Calculated properties

[r²SCAN+rVV10] SiH2(NEt2)2 adsorbed on hydroxylated monoclinic HfO2(-111), with 2.3 terminal OH, 2.3 bridging OH and 2.3 H2O per nm², undissociated, 0.57 molecules/nm² (remark: not checked against measurements): adsorption energy (negative if bound) = -1.10 eV
[DD-PBE0 on HSE06 geometries] wurtzite ZnO, As substituting for O (As_O), charge 0, spin 1/2, about Cs symmetry, nucleus: Zn with 3 O at 1.95 to 1.97 Å and 1 As at 2.33 Å, 2.33 Å from the atom with the most spin: quadrupole coupling eQVzz/h of ⁶⁷Zn = 11.9 MHz, net spin on the atom (in its Voronoi cell) = 0.044 electrons
[r²SCAN+rVV10] fluorine ad-atom on a single freestanding sheet of 2H-phase MoS₂: most stable charge with Fermi level in mid gap = 0.00 e
[transition-state theory on r²SCAN+rVV10] bare TiN(100) slab, reaction [C4H9O3P]H* + Ru(EtCp)2 → [C4H9O3P]Ru(EtCp)* + EtCpH (Ru(EtCp)2 = bis(ethylcyclopentadienyl)ruthenium) at a full inhibitor layer of butylphosphonic acid (bound by BuPO3H2 → PC4H10O3* + ½ H2; 5.6 per nm²), 1.78 nm² surface unit cell, gas-phase pressure of 10 Pa (remark: not checked against measurements; from a constrained structure, not a true saddle; its electronic state is in doubt; the final products' energy is unknown; with estimated vibrations): log10 of the net rate per site in s⁻¹, ignoring competing reactions (150 °C) = -104.9, log10 of the net rate per site in s⁻¹, ignoring competing reactions (250 °C) = -85.0, log10 of the net rate per site in s⁻¹, ignoring competing reactions (350 °C) = -71.5
[r²SCAN+rVV10] amorphous SiO₂ film surface with an areal OH density of 4.1/nm², reaction [C4H9O3P]H* + Mo(NtBu)2(NMe2)2 → [C4H9O3P]Mo(NtBu)2(NMe2)* + HNMe2 (Mo(NtBu)2(NMe2)2 = bis(tert-butylimido)bis(dimethylamido)molybdenum) at a full inhibitor layer of butylphosphonic acid (bound by BuPO3H2 + OH* → PC4H10O3* + H2O; 3.4 per nm²), less one molecule per cell,, surface cell area 1.45 nm² (remark: not checked against measurements; a chelated product may be lower; one patch of a glass that a learned potential made; the slab has a lower form): reaction energy (from the separated reactants to the adsorbed products) = -1.84 eV, reaction energy (from the separated reactants to the separated products) = -0.54 eV
[DFT-r2SCAN] an α-In2Se3-type monolayer of Ga2S3, at -2% biaxial strain, in a form that is polar, but stacked as AbBaC, on the polar form's lattice (remark: not checked against measurements): energy relative to the polar form = 7.55 meV per 5-atom cell
[r²SCAN+rVV10] bare W(110), reaction Hf(MeCp)2Me(OMe) → Hf(MeCp)2(OMe)* + Me* (Hf(MeCp)2Me(OMe) = methoxo(methyl)bis(methylcyclopentadienyl)hafnium) at a full inhibitor layer of ethanol (bound by EtOH → C2H5O* + ½ H2; 6.7 per nm²), 1.48 nm² cell (remark: not checked against measurements; an unconfirmed saddle; the inhibitors move aside, over an unknown barrier): transition-state energy (relative to the separated reactants) = 2.09 eV, activation barrier (from the adsorbed state) = 2.80 eV, shift of the transition-state energy by the inhibitor (inhibited less uninhibited surface, each at its best site) = 5.17 eV
[r²SCAN ΔSCF] TiN(001)/a-HfO₂/TiN(001) (+5.2 O/nm²), added Al atom (bonded to 3 O at 1.74 to 1.90 Å, 1 N at 2.25 Å and 1 Ti at 3.22 Å; 0.7 Å outside the electrode's outer plane) at Al on N's site (0.7 Å outside the electrode's outer plane) in a stack (remark: atoms' shifts narrowly missed their lab check; one small model of the interface; the stack has a lower, rebuilt form; includes a wider rearrangement of the stack; atoms move off their sites; the oxide's binding energies are probably too high): core-level Al 2p binding energy (from the Fermi level, calibrated to one measured line) = 73.90 eV
[PBE0-D3(BJ)] gas-phase reaction Sn(tBu)(NMe2)3 → SnH(NMe2)3 + Me2C=CH2 (remark: not checked against measurements): reaction enthalpy at 298 K = 95.9 kJ/mol, reaction entropy at 298 K and 1 bar = 182 J/(mol K)
[DFT-PBEsol] Ru monomer at a triangular-microfacet B step of Ru(0001) with every third edge atom replaced by Mg (remark: the same calculation in r2SCAN+rVV10 missed its lab check on barriers; the adatom is metastable, as it's lower once it enters or rearranges the surface; functionals disagree on its spin; the added element's arrangement is assumed): hopping barrier on the upper terrace = 0.792 eV, hopping barrier along the step's foot = 1.249 eV, barrier for descending the step by a hop, from its upper edge = 0.968 eV, Ehrlich-Schwoebel barrier by a hop (descent saddle less terrace saddle) = 0.344 eV, barrier for descending the step by exchange, from its upper edge = 0.571 eV, Ehrlich-Schwoebel barrier by exchange (descent saddle less terrace saddle) = -0.053 eV
[PBE0-D3(BJ)//ωB97X-D3(BJ)] gas-phase dissociative ionization e⁻ + AsMe2Ph → AsMePh + CH3⁺ + 2 e⁻ (remark: not checked against measurements): thermochemical threshold energy at 0 K = 12.57 eV
[LAK on r²SCAN geometries] amorphous In-Ga-Zn-O (In:Ga:Zn = 1:3:6), Zn atom (bonded to 3 O; to 4 O without the defect; 2.92 Å from the defect) at an O vacancy (charge +2; the missing O was bonded to 1 Ga and 3 Zn; nearest metals Ga at 2.1 Å, Zn at 2.4 Å, Zn at 2.4 Å, Zn at 2.6 Å and Zn at 2.9 Å) (remark: such values missed their lab check; a learned potential made the glass; includes a lasting rearrangement of the glass): quadrupole coupling C_Q of ⁶⁷Zn = 41.8 MHz